DFT results

Crystal; Symmetry; System; Functional; Remark; Result; experimental value
Nb2SbO6F(110) surface; Imma; -; r²SCAN; -; ionisation energy 7.2 eV; -
trirutile VTa2O6; -; -; HSE06; -; net magnetic moment μ 0.0 Bohr magnetons per atom; -
δ-SrSiO3; -; -; HSE06; -; calculated Eg^dir 6.19 eV; -
AlCdSbS; R3m; -; r²SCAN+rVV10; -; net magnetic moment μ 0.0 Bohr magnetons per atom; -
Mn5Sr5O13; P4/m; -; r²SCAN; -; "site magnetic moment (max.) 3.09 μB; net magnetization 0.00 T; energy by which FM order is favored over the best competing order -36 meV per magnetic atom"; -
SiAs4Se8; P-4; light: 638, lifetime: 1, gap: HSE06, bands: semilocal; a photovoltaic cell's simulation (drift-diffusion, with HSE06's gap and AMSET on r²SCAN's bands); -; "power conversion efficiency under 638 nm laser illumination 30.6 %; Voc (638 nm laser) 1.16 V; short-circuit current density Jsc normalized to laser irradiance at 638 nm 433 mA/W; J–V curve fill factor at a laser wavelength of 638 nm 61 %"; -
MgNaAs; F-43m; -; r²SCAN; -; formation enthalpy -0.7 eV/atom; -
Mo6Fe7; R-3m; (0001) surface; r²SCAN; -; surface energy γ 2.9 J m-2; -
Al2Se3(100) surface; Cc; -; r²SCAN; perhaps lowered by a distortion; surface energy γ 0.5 J m-2; -
cubic BaSnO3; Pm-3m; -; r²SCAN+rVV10; -; "ρ 7.23 g/cm³; energy above the lowest-energy combination of other phases -41 meV/atom; E_coh per atom 5.41 eV/atom"; density 7.24 g/cm³
Mg2SiSe4; Pnma; compare: mixture; RPBE; -; RPBE band gap 2.14 eV; -
NaLaO2; R-3m; -; HSE06; -; formation enthalpy -2.7 eV/atom; -
GaNiY; Pnma; -; r²SCAN; -; "ρ 6.75 g/cm³; E_coh per atom 4.53 eV/atom; electronic DOS g(EF) 0.599 per eV per atom"; -
ilmenite-type VCuO3; R-3; -; r²SCAN; -; electronic dielectric constant 18.10; -
Ga2ZnAu2(01-11) surface; P-3m1; -; r²SCAN; -; surface energy γ 0.5 J m-2; -
Hg2CdTe2Se; Cmc21; -; r²SCAN; -; volume 33 Å^3/atom; -